{"formula": "reaction Al(CH3)(Cp)* → Al(Cp)* + CH3* on Al/Ru-terminated RuAl(110)", "xc": "harmonic transition-state theory on RPBE//rev-vdW-DF2", "remark": "an adsorbate's ring lies on the surface, and has nearly left its metal", "log10 of the forward rate constant in s⁻¹ (200 °C)": 4.0, "log10 of the forward rate constant in s⁻¹ (300 °C)": 5.3, "log10 of the forward rate constant in s⁻¹ (400 °C)": 6.3, "log10 of the backward rate constant in s⁻¹ (300 °C, per site at unit coverages)": 11.2}
{"formula": "the reaction CH3NC(CH2)N* → CH2CN* + CH3N* on Al/Cu-terminated η2-CuAl(001) (axes b < c < a)", "xc": "harmonic transition-state theory on RPBE//rev-vdW-DF2", "remark": "the barrier may be too low, as DFT didn't follow the whole path", "log10 of the forward rate constant in s⁻¹ (200 °C)": 0.1, "log10 of the forward rate constant in s⁻¹ (300 °C)": 2.5, "log10 of the forward rate constant in s⁻¹ (400 °C)": 4.3, "log10 of the backward rate constant in s⁻¹ (300 °C, per site at unit coverages)": 2.4}
{"formula": "decomposition of SiHCl3* to SiHCl2* + Cl* over Ni/Si-terminated NiSi(111) in the presence of coadsorbed CH2CHCH2 (1.7 nm⁻²)", "case": "1.16 nm² cell", "xc": "harmonic transition-state theory on r2SCAN+rVV10//rev-vdW-DF2", "remark": "the same calculation in rev-vdW-DF2 missed its lab check on clean surfaces' barriers; the saddle is mainly another motion than the bond's breaking", "log10 of the forward rate constant in s⁻¹ (200 °C)": 10.2, "log10 of the forward rate constant in s⁻¹ (300 °C)": 10.4, "log10 of the forward rate constant in s⁻¹ (400 °C)": 10.6, "log10 of the backward rate constant in s⁻¹ (300 °C, per site at unit coverages)": -3.8}
{"formula": "the reaction COOH* → CO* + OH* on Al/Cu-terminated θ-CuAl2(101)", "xc": "harmonic transition-state theory on RPBE//rev-vdW-DF2", "remark": "the saddle is mainly another motion than the bond's breaking", "log10 of the forward rate constant in s⁻¹ (200 °C)": 7.2, "log10 of the forward rate constant in s⁻¹ (300 °C)": 8.3, "log10 of the forward rate constant in s⁻¹ (400 °C)": 9.1, "log10 of the backward rate constant in s⁻¹ (300 °C, per site at unit coverages)": 5.3}
{"formula": "the reaction Ti(NH2)Cp2* → TiCp2* + NH2* on N/Ti-terminated TiN(100)", "xc": "harmonic transition-state theory on optB88-vdW//rev-vdW-DF2", "remark": "the same calculation in rev-vdW-DF2 missed its lab check on barriers", "log10 of the forward rate constant in s⁻¹ (200 °C)": -3.6, "log10 of the forward rate constant in s⁻¹ (300 °C)": -0.7, "log10 of the forward rate constant in s⁻¹ (400 °C)": 1.4, "log10 of the backward rate constant in s⁻¹ (300 °C, per site at unit coverages)": 10.5}
{"formula": "reaction AlH(EtCp)* → Al(EtCp)* + H* on Al/Ir-terminated IrAl(110)", "xc": "harmonic transition-state theory on r2SCAN+rVV10//rev-vdW-DF2", "remark": "the same calculation in rev-vdW-DF2 missed its lab check on barriers; an adsorbate's ring lies on the surface, and has nearly left its metal; DFT didn't follow the whole path", "log10 of the forward rate constant in s⁻¹ (200 °C)": 5.8, "log10 of the forward rate constant in s⁻¹ (300 °C)": 7.0, "log10 of the forward rate constant in s⁻¹ (400 °C)": 7.9}
{"formula": "elementary step HCOOH* → COOH* + H* on O-covered Ru(0001) with 9.8 preadsorbed O atoms per nm²", "case": "1.02 nm² cell", "xc": "harmonic transition-state theory on RPBE//rev-vdW-DF2", "remark": "the barrier may be too high, as the path starts above the reactants' lowest state", "log10 of the forward rate constant in s⁻¹ (200 °C)": -0.3, "log10 of the forward rate constant in s⁻¹ (300 °C)": 1.9, "log10 of the forward rate constant in s⁻¹ (400 °C)": 3.4, "log10 of the backward rate constant in s⁻¹ (300 °C, per site at unit coverages)": 4.4}
{"formula": "CHNH(ads) → HCN(ads) + H(ads) on Al-terminated Ni2Al3(10-11)", "xc": "harmonic transition-state theory on RPBE//rev-vdW-DF2", "log10 of the forward rate constant in s⁻¹ (200 °C)": -4.5, "log10 of the forward rate constant in s⁻¹ (300 °C)": -1.3, "log10 of the forward rate constant in s⁻¹ (400 °C)": 0.9, "log10 of the backward rate constant in s⁻¹ (300 °C, per site at unit coverages)": -1.0}
{"formula": "decomposition of chemisorbed or physisorbed SiF2N(CH3)2 to surface-bound SiFN(CH3)2 and F on Co/Si-terminated CoSi2(110)", "xc": "harmonic transition-state theory on rev-vdW-DF2", "remark": "this method missed its lab check on barriers", "log10 of the forward rate constant in s⁻¹ (200 °C)": 6.6, "log10 of the forward rate constant in s⁻¹ (300 °C)": 7.8, "log10 of the forward rate constant in s⁻¹ (400 °C)": 8.6}
{"formula": "RuF5* → RuF4* + F* reaction on CH3-precovered (7.2 CH3/nm²) RuSi(110) of CsCl type with Ru/Si termination", "case": "0.97 nm² cell", "xc": "harmonic transition-state theory on RPBE//rev-vdW-DF2", "remark": "the surface itself rearranges; the layer rearranges into a higher form than its reference, and a lower one may exist; the saddle has no imaginary mode on a rigid slab; the saddle is mainly another motion than the bond's breaking; may be too fast, as any rise to the separated fragments isn't counted", "log10 of the forward rate constant in s⁻¹ (200 °C)": 8.7, "log10 of the forward rate constant in s⁻¹ (300 °C)": 9.5, "log10 of the forward rate constant in s⁻¹ (400 °C)": 10.1}
{"formula": "the reaction HCOOH* → HCOO* + H* on Mo(321) precovered with 7.2 Cl per nm²", "case": "1.11 nm² cell", "xc": "harmonic transition-state theory on r2SCAN+rVV10//rev-vdW-DF2", "remark": "the same calculation in rev-vdW-DF2 missed its lab check on clean surfaces' barriers; the layer rearranges into a higher form than its reference, and a lower one may exist", "log10 of the forward rate constant in s⁻¹ (200 °C)": 9.9, "log10 of the forward rate constant in s⁻¹ (300 °C)": 10.7, "log10 of the forward rate constant in s⁻¹ (400 °C)": 11.2}
{"formula": "the reaction CHCCHCC* → CCCHCC* + H* on Al/Co-terminated CoAl(110) precovered with 14.3 Al per nm²", "case": "0.91 nm² cell", "xc": "harmonic transition-state theory on optB88-vdW//rev-vdW-DF2", "remark": "the same calculation in rev-vdW-DF2 missed its lab check on clean surfaces' barriers; the surface itself rearranges", "log10 of the forward rate constant in s⁻¹ (200 °C)": -2.9, "log10 of the forward rate constant in s⁻¹ (300 °C)": 0.0, "log10 of the forward rate constant in s⁻¹ (400 °C)": 2.1, "log10 of the backward rate constant in s⁻¹ (300 °C, per site at unit coverages)": -0.8}
{"formula": "SiHCl3(ads) → SiHCl2(ads) + Cl(ads) on NbSi2(10-12) (Si termination, Si precoverage 13.7 nm⁻²)", "case": "1.53 nm² cell", "xc": "harmonic transition-state theory on RPBE//rev-vdW-DF2", "remark": "the layer has a lower arrangement that the search missed; the reactant is unbound in this method, so this means little", "log10 of the forward rate constant in s⁻¹ (200 °C)": 1.2, "log10 of the forward rate constant in s⁻¹ (300 °C)": 3.1, "log10 of the forward rate constant in s⁻¹ (400 °C)": 4.5}
{"formula": "Hf(CH3O)(CH3)(ads) → Hf(CH3O)(ads) + CH3(ads) on HfSi(210) (Si termination, cell axes b < c < a)", "xc": "harmonic transition-state theory on r2SCAN+rVV10//rev-vdW-DF2", "remark": "the same calculation in rev-vdW-DF2 missed its lab check on barriers", "log10 of the forward rate constant in s⁻¹ (200 °C)": -5.4, "log10 of the forward rate constant in s⁻¹ (300 °C)": -2.2, "log10 of the forward rate constant in s⁻¹ (400 °C)": 0.0, "log10 of the backward rate constant in s⁻¹ (300 °C, per site at unit coverages)": 9.3}
{"formula": "reaction IrO(MeCp)* → Ir(MeCp)* + O* on Ir(111)", "xc": "harmonic transition-state theory on optB88-vdW//rev-vdW-DF2", "remark": "the same calculation in rev-vdW-DF2 missed its lab check on barriers; an adsorbate's ring lies on the surface, and has nearly left its metal", "log10 of the forward rate constant in s⁻¹ (200 °C)": 9.2, "log10 of the forward rate constant in s⁻¹ (300 °C)": 10.1, "log10 of the forward rate constant in s⁻¹ (400 °C)": 10.7}
{"formula": "reaction Rh(MeCp)(chd)* → Rh(cyclo[C(CH2)CHCHCHCH])(chd)* + H* on Rh(211) precovered with 1.7 (MeCp) per nm²", "case": "1.78 nm² cell, chd: 1,3-cyclohexadiene", "xc": "harmonic transition-state theory on optB88-vdW//rev-vdW-DF2", "remark": "the same calculation in rev-vdW-DF2 missed its lab check on clean surfaces' barriers; an adsorbed state may be short-lived; the layer has a lower arrangement that the search missed; may be too fast, as any rise to the separated fragments isn't counted", "log10 of the forward rate constant in s⁻¹ (200 °C)": 6.8, "log10 of the forward rate constant in s⁻¹ (300 °C)": 7.8, "log10 of the forward rate constant in s⁻¹ (400 °C)": 8.6}
{"formula": "HCN(ads) → CH(ads) + N(ads) on Al-terminated NiAl(100)", "xc": "harmonic transition-state theory on rev-vdW-DF2", "remark": "this method missed its lab check on barriers", "log10 of the forward rate constant in s⁻¹ (200 °C)": -0.7, "log10 of the forward rate constant in s⁻¹ (300 °C)": 1.8, "log10 of the forward rate constant in s⁻¹ (400 °C)": 3.5, "log10 of the backward rate constant in s⁻¹ (300 °C, per site at unit coverages)": -5.9, "log10 of the reaction probability per collision from the gas (300 °C)": 0.0}
{"formula": "reaction Mo((CH3)3CN)2(N(CH3)2)2* → Mo(CH3C(CH2)(CH3)N)((CH3)3CN)(N(CH3)2)2* + H* on Si-terminated tetragonal MoSi2(112) precovered with 4.8 Cl per nm²", "case": "1.65 nm² cell", "xc": "harmonic transition-state theory on rev-vdW-DF2", "remark": "this method missed its lab check on clean surfaces' barriers; the surface itself rearranges; the layer rearranges into a higher form than its reference, and a lower one may exist; may be too fast, as any rise to the separated fragments isn't counted", "log10 of the forward rate constant in s⁻¹ (200 °C)": -6.9, "log10 of the forward rate constant in s⁻¹ (300 °C)": -3.4, "log10 of the forward rate constant in s⁻¹ (400 °C)": -1.0, "log10 of the reaction probability per collision from the gas (300 °C, if the layer doesn't block it)": -14.7}
{"formula": "reaction SiH3CH3* → CH3* + SiH3* on Ni-terminated δ-Ni2Si(100) (axes b < a < c) precovered with 2.9 CH2CHCH2 per nm²", "case": "1.05 nm² cell", "xc": "harmonic transition-state theory on rev-vdW-DF2", "remark": "this method missed its lab check on clean surfaces' barriers; the layer rearranges into a higher form than its reference, and a lower one may exist; the barrier may be too high, as the path starts above the reactants' lowest state; an earlier saddle may be higher", "log10 of the forward rate constant in s⁻¹ (200 °C)": -1.0, "log10 of the forward rate constant in s⁻¹ (300 °C)": 1.4, "log10 of the forward rate constant in s⁻¹ (400 °C)": 3.0, "log10 of the backward rate constant in s⁻¹ (300 °C, per site at unit coverages)": 5.0}
{"formula": "decomposition of surface-bound SiCl4 to surface-bound SiCl3 and Cl on Si-terminated PtSi(011) (b < a < c) bearing an F precoverage of 5.1 per nm²", "case": "1.58 nm² cell", "xc": "harmonic transition-state theory on RPBE//rev-vdW-DF2", "remark": "the surface itself rearranges; the layer rearranges into a higher form than its reference, and a lower one may exist; may be too fast, as any rise to the separated fragments isn't counted; the reactant is unbound in this method, so this means little", "log10 of the forward rate constant in s⁻¹ (200 °C)": -13.8, "log10 of the forward rate constant in s⁻¹ (300 °C)": -9.2, "log10 of the forward rate constant in s⁻¹ (400 °C)": -6.0}
{"formula": "CH3Br* → CH3* + Br* step on Al-terminated D0₂₃-ZrAl3(110)", "xc": "harmonic transition-state theory on RPBE//rev-vdW-DF2", "log10 of the forward rate constant in s⁻¹ (200 °C)": 11.7, "log10 of the forward rate constant in s⁻¹ (300 °C)": 12.0, "log10 of the forward rate constant in s⁻¹ (400 °C)": 12.2, "log10 of the backward rate constant in s⁻¹ (300 °C, per site at unit coverages)": -4.9, "log10 of the reaction probability per collision from the gas (300 °C)": -2.8}
{"formula": "reaction SiHCl3* → SiHCl2* + Cl* on Si-terminated MnP-type RhSi(011) (axes b < a < c) precovered with 3.8 PF3 per nm²", "case": "1.58 nm² cell", "xc": "harmonic transition-state theory on rev-vdW-DF2", "remark": "this method missed its lab check on clean surfaces' barriers; may be too fast, as any rise to the separated fragments isn't counted", "log10 of the forward rate constant in s⁻¹ (200 °C)": -2.4, "log10 of the forward rate constant in s⁻¹ (300 °C)": 0.1, "log10 of the forward rate constant in s⁻¹ (400 °C)": 1.9, "log10 of the reaction probability per collision from the gas (300 °C, if the layer doesn't block it)": -12.9}
{"formula": "elementary step Mo(NH2)(PF3)* → Mo(NH2)* + PF3* on the Mo/N termination of β-Mo2N(001)", "xc": "harmonic transition-state theory on r2SCAN+rVV10//rev-vdW-DF2", "remark": "the same calculation in rev-vdW-DF2 missed its lab check on barriers; further bonds break past the saddle", "log10 of the forward rate constant in s⁻¹ (200 °C)": 8.5, "log10 of the forward rate constant in s⁻¹ (300 °C)": 9.3, "log10 of the forward rate constant in s⁻¹ (400 °C)": 9.7, "log10 of the backward rate constant in s⁻¹ (300 °C, per site at unit coverages)": 13.0}
{"formula": "the reaction Si2Cl6* → SiCl2SiCl3* + Cl* on Si-terminated IrSi(011) (axes b < a < c) precovered with 7.6 Si per nm²", "case": "1.57 nm² cell", "xc": "harmonic transition-state theory on RPBE//rev-vdW-DF2", "remark": "may be too fast, as any rise to the separated fragments isn't counted; the reactant is unbound in this method, so this means little", "log10 of the forward rate constant in s⁻¹ (200 °C)": 5.6, "log10 of the forward rate constant in s⁻¹ (300 °C)": 6.8, "log10 of the forward rate constant in s⁻¹ (400 °C)": 7.6}